At the LDA level, tetragonal neptunium palladium germanide NpPd$_{2}$Ge$_{2}$(100) (I4/mmm) (t$_{film}$ = 4.1 Å) shows a magnetization M of 0.83 μB/atom.

According to rVV10, a two-dimensional crystal of monoclinic calcium manganese bromide Ca$_{2}$MnBr$_{6}$ (C2/m) (number of layers: 1) has a direction-averaged hole mass m$_{h}$ (harmonic mean) of 1.192 m_0 and a maximum site-projected spin moment of 4.529 μB.

According to vdW-DF-C09, hexagonal intermetallic Cu$_{3}$Al(0001) (P6$_{3}$/mmc) (t$_{film}$ = 8.4 Å) has a surface energy per unit area of 1.95 J/m².

According to PBEsol, orthorhombic magnesium niobium sulfide MgNb$_{2}$S$_{4}$ (Pnnm) has a mean atomic volume of 17.6 Å³ per atom.

At the PBEsol level, a neutral Nb vacancy in Ti2NbPd9 (P4/mmm) (48-atom cell) (remark: doubtful) shows a DOS within ~0.4 eV of E$_{F}$ of 0.602 states/eV per atom.

At the HSE06 level, orthorhombic BiF$_{2}$Cl(001) (Cmcm) (t$_{film}$ = 14.3 Å) shows a surface energy per unit area of 0.21 J/m².

At the r2SCAN level, Co substituting for Cu in Ti3Cu2Al (P4/mmm) (1 in 8) shows a DOS within ~0.4 eV of E$_{F}$ of 0.828 states/eV per atom, a degree of spin polarisation around E$_{F}$ of 1.84 % and a maximum site-projected spin moment of 1.487 μB.

According to optB88-vdW, tetragonal barium silver arsenide Ba$_{8}$AgAs$_{5}$ (I$\bar{4}$) (remark: doubtful: it includes the strain energy of another functional's geometry) has a ΔH$_{f}$ of -1.13 eV/atom.

At the r2SCAN level, the $\mathrm{v_{Na}}^{0}$ defect in cubic sodium gold zirconium telluride NaAu$_{3}$ZrTe$_{4}$ (P$\bar{4}$3m) (36-atom supercell) shows a mean outward displacement of first-shell atoms from the defect site of -0.170 Å and a largest displacement of a host atom of 0.170 Å.

According to PBEsol, a (100)-oriented Ge2 Ho1 Ru2 surface (I4/mmm) (8.4 Å thick layer) has an average distance from each atom to its closest neighbor of 2.541 Å, a slab thickness between the outermost nuclei of 6.518 Å and a shortest interatomic distance d$_{min}$ of 2.386 Å.

According to PET-OMAD-S (machine-learned potential), monoclinic intermetallic PdPt$_{7}$Zn$_{3}$ (Cm) has a polycrystalline transverse sound velocity of 1.782 km s⁻¹ and a Debye temperature Θ$_{D}$ from the average sound velocity of 245.6 K.

According to rSCAN, BaMgGe (P4/nmm) has a DOS within ~0.4 eV of E$_{F}$ of 0.122 states/eV per atom.

At the HSE06 level, orthorhombic mercury zinc oxide Hg$_{2}$ZnO$_{3}$(100) (Cmc2$_{1}$) (t$_{film}$ = 10.5 Å) shows a theoretical min. direct gap of 1.453 eV.

According to LDA, the $\mathrm{v_{Al}}^{0}$ defect (next to 1 As and 3 P) in trigonal Ga$_{2}$AlPAs$_{2}$ (P3m1) (48-atom host supercell, chemical potentials taken from the elemental phases) (remark: doubtful: it includes the strain energy of another functional's geometry) has a defect formation enthalpy ΔH$_{f}$ of 4.53 eV.

At the r2SCAN+SOC level, cubic intermetallic ZrPtIn(110) (F$\bar{4}$3m) (t$_{film}$ = 4.5 Å) shows an electron work function of 4.35 eV.

According to HSE06, hexagonal niobium molybdenum ruthenium carbide NbMoRuC (P$\bar{6}$m2) has a DOS within ~0.2 eV of E$_{F}$ of 0.482 states/eV per atom.

At the r2SCAN+rVV10 level, the $\mathrm{v_{Zr}}^{0}$ defect in monoclinic Zr$_{2}$TiGeO$_{8}$ (C2/m) (36-atom host supercell, chemical potentials taken from the elemental phases) shows a defect formation enthalpy ΔH$_{f}$ of 16.72 eV.

According to PBEsol, tetragonal Ni$_{6}$SnTeSe(100) (I4mm) (t$_{film}$ = 7.4 Å) has a surface energy per unit area of 1.36 J/m².

According to rVV10, Te substituting for Bi (site 1 of 2) in SiBi4Se7 (P-3m1) (1 in 12) has a substitution energy of 1.47 eV.

According to HSE06@PBE, a two-dimensional crystal of rhombohedral AgP$_{2}$BiSe$_{6}$ (R$\bar{3}$) (number of layers: 1) (remark: doubtful) has an electron affinity (EA) of 3.75 eV.

At the HISS level, monoclinic magnesium beryllium telluride MgBe$_{2}$Te$_{3}$(010) (Cc) (t$_{film}$ = 12.6 Å) (remark: doubtful: it includes the strain energy of another functional's geometry) shows a surface energy per unit area of 0.41 J/m².

According to r2SCAN+D3(BJ), triclinic Sb$_{2}$S$_{3}$ (P$\bar{1}$) has a lattice parameter along the a axis of 6.211 Å, a b-axis length of 8.817 Å and a unit-cell parameter c of 10.71 Å.

According to PBEsol, the $\mathrm{Sb_{Ga}}^{0}$ defect (site 6 of 7) in monoclinic Ga$_{7}$As$_{2}$Sb$_{5}$ (Cm) (42-atom host supercell, chemical potentials taken from the elemental phases) has a defect formation enthalpy ΔH$_{f}$ of 1.42 eV.

At the r2SCAN level, the $\mathrm{v_{Hf}}^{0}$ defect in trigonal hafnium zirconium molybdenum nitride HfZr$_{2}$MoN$_{4}$ (P3m1) (32-atom supercell) shows a mean outward displacement of first-shell atoms from the defect site of 0.097 Å and a largest displacement of a host atom of 0.123 Å.

At the r2SCAN+rVV10 level, the (001) surface of Co2Pt3Ni4 (C2/m) (11.1 Å film) shows an electron work function of 4.98 eV.

According to HSE03, tetragonal intermetallic Ta$_{5}$Rh$_{4}$Pd(101) (P4/mmm) (t$_{film}$ = 8.4 Å) has a DOS within ~0.2 eV of E$_{F}$ of 0.628 states/eV per atom.

At the PBEsol level, Cs2PbCl2Br2 (I4/mmm) shows a theoretical min. direct gap of 2.352 eV.

According to r2SCAN, Ni substituting for Pt in L12 CrPt3 (Pm-3m) (1 in 24) has a DOS within ~0.4 eV of E$_{F}$ of 1.073 states/eV per atom, a degree of spin polarisation around E$_{F}$ of 45.16 %, a total magnetic moment per cell of 25.36 μB and a maximum site-projected spin moment of 3.190 μB.

At the PBEsol level, a (111) film of Ti3Ga (about 9 Å thick, with Zn for the outermost Ga) shows an average distance from each atom to its closest neighbor of 2.738 Å, a thickness t measured between outermost atomic centres of 6.846 Å and a distance from a substituted site to the nearest host atom in the film of 2.790 Å.

At the r2SCAN level, monoclinic lead aluminum titanium oxide PbAl$_{2}$TiO$_{6}$(001) (C2/c) (t$_{film}$ = 5.5 Å) shows a VBM depth below vacuum of 6.27 eV.

At the HSE06 level, trigonal intermetallic CoPdNi$_{2}$(11$\bar{2}$0) (P3m1) (t$_{film}$ = 3.9 Å) shows a theoretical energy gap of 0.00 eV.

At the EAM (force field) level, tetragonal ordered W$_{0.4}$Mo$_{0.6}$ (I4/mmm) shows a mean atomic volume of 15.8 Å³ per atom.